DFT results

Mg2 S1 Se4 Zn3 [Cm]; HSE06; cell length a: 21.07 Å; b-axis length: 4.062 Å; c: 5.756 Å; ρ_calc: 4.151 g/cm^3; average nearest-neighbor distance: 2.446 Å; conventional unit-cell parameter β: 105.8 deg
Cd2 S3 Te1 Zn2 (11-20) surface [R3m], 10.1 Å film; r²SCAN+SOC (remark: doubtful: it includes the strain energy of another functional's geometry); surface energy: 0.19 J/m^2
In1 N3 Sc1 Y1 [P4/nmm], neutral Y-site vacancy (V_{Y}), 48-atom cell, from the pure elements; r2SCAN; defect formation energy: 9.54 eV
Ge5 Si1 [C2], neutral Cu in an interstitial position (Cu_{i}), 48-atom cell, Si-rich; WC (remark: doubtful: it includes the strain energy of another functional's geometry); defect formation energy: 0.69 eV
Nb2 Se4 V1 (010) surface [C2/m], 3.4 Å film; r2SCAN (remark: not the ground state); average nearest-neighbor distance: 2.515 Å; distance between the top and bottom atomic planes of the slab: 2.566 Å; separation of the closest pair of atoms: 2.510 Å
NbCu2 [I4/mmm], (100) surface, 8.1 Å film; LDA (remark: doubtful: it includes the strain energy of another functional's geometry); surface energy: 2.42 J/m^2
Ag1 Au2 Ca1 Zn2 [P-3m1]; r2SCAN; cell length a: 4.468 Å; c: 6.638 Å
Ag1 Cu2 In2 Ni1 [P3m1]; PBEsol; near-Fermi-level density of states (DOS, window half-width ≈ 0.2 eV): 0.301 states/eV per atom; Hill-averaged shear modulus G_H: 39.48 GPa; VRH Young's modulus: 107.0 GPa; second-order elastic constant C11: 201.8 GPa; second-order elastic constant C12: 109.2 GPa; second-order elastic constant C13: 66.32 GPa
monoclinic Cu2SiS3, Sb dopant on a Si site (Sb_{Si}), 25% Sb; r2SCAN; cell length a: 6.370 Å; b-axis length: 11.05 Å; c: 6.634 Å; average distance from the impurity site to the 4 nearest atoms: 2.565 Å; ΔV/V (per-atom volumes): 4.411 %
stannite-type Cu2HgSnS4, Al dopant on a Sn site (Al_{Sn}), 1 in 4; HSE06 (remark: doubtful: it includes the strain energy of another functional's geometry); substitutional energy: -1.18 eV
Co1 Gd1 Si3 [I4mm]; CHGNet 0.3.0 (machine-learned potential); V/N: 15.8 Å^3/atom
Ru1 Sb3 Zr5 [P63/mcm], neutral Ru-site vacancy (V_{Ru}), 36-atom cell, from the pure elements; r2SCAN; defect formation energy: 0.37 eV